Computed values

Within r²SCAN, neptunium dodecaboride (NpB₁₂) [Fm3̄m] is found to have an imaginary part of the interband dielectric function at 3 eV of 17 and an imaginary part of the interband dielectric function at 5 eV of 6.2.
Within r²SCAN+rVV10, La₆Ge₃SeS₂ [C2/m] is found to have a La–Ge nearest-neighbor distance of 3.02 Å, a La–S nearest-neighbor distance of 3.06 Å and a La–Se nearest-neighbor distance of 3.10 Å.
NaLiGe₄O₉ [Pca2₁] was studied in r²SCAN, where its me* equals 0.41 m₀.
Within HSE06, cesium hexafluorostannate(IV) (Cs₂SnF₆) [P3̄m1] is found to have a computed minimum direct energy gap of 8.05 eV, a computed Eg^SOC of 8.00 eV and a computed smallest same-k valence-to-conduction gap with SOC of 8.00 eV.
Mg₂Ru₅P₃ [Cmc2₁] was studied in r²SCAN, where its Ru–P nearest-neighbor distance equals 2.28 Å, its Mg–P nearest-neighbor distance equals 2.51 Å and its Mg–Ru nearest-neighbor distance equals 2.68 Å.
Rb₂LiYAt₆ [Fm3̄m] was studied in r²SCAN+SOC, where its VB spin splitting equals 0.00 meV, its k-linear spin-splitting coefficient of the valence band equals 0.00 eV Å, its SOC-induced conduction-band spin splitting equals 0.00 meV and its conduction-band spin-splitting coefficient α equals 0.00 eV Å.
Within r²SCAN, Y₂MgGe₂ [P4/mbm] is found to have a mean imaginary part of the interband dielectric function from 800 to 2500 nm of 16.
Within r²SCAN+rVV10, C₂₁H₁₇ClFN₃O₂ [P1] is found to have a formation energy of -0.13 eV per atom.
Within r²SCAN+rVV10, C₂₄H₁₆O₄ [C2] is found to have a valence-band separation Ev1 − Ev2 of 0.09 eV.
Pd₅Au₆In [Cmmm] was studied in r²SCAN, where its mean imaginary part of the interband dielectric function from 800 to 2500 nm equals 31.
Within r²SCAN+rVV10, Au₂TcBr₆ [C2/c] is found to have a magnetic moment per atom of 0.00 μB/atom.
Sc₂Ni₈P [Amm2] was studied in r²SCAN, where its magnetic moment per atom equals 0.11 μB/atom.
SrMg₅Pt₂ [Immm] was studied in r²SCAN, where its zz component of the Sr electric-field-gradient tensor in its principal axis system equals 7.74 ×10²¹ V/m², its strontium electric field gradient (EFG) asymmetry parameter equals 0.11, its magnitude of e²qQ/h at the Sr site equals 57.1 MHz and its highest ν_NQR(Sr) equals 9.50 MHz.
NaYb(CO3)2 [Pmc21] was studied in r²SCAN, where its mean atomic volume equals 10.7 Å³/atom.
Within r²SCAN shifted to the HSE06 gap, silver antimony diselenide (AgSbSe₂) [C2/c] is found to have a refractive index along the b axis at 589 nm of 4.01, a refractive index at 589 nm in a direction 7° from the a axis of 4.12 and a refractive index n for 589 nm light polarised almost normal to the a–b plane of 6.34.
K(H₂SO₄)(HSO₄) [P2₁/c] was studied in r²SCAN, where its elastic modulus c44 equals 10.5 GPa, its elastic modulus c55 equals 9.3 GPa, its elastic modulus c66 equals 10.5 GPa, its elastic modulus c15 equals -1.2 GPa, its elastic modulus c25 equals 0.0 GPa and its elastic modulus c35 equals 1.7 GPa.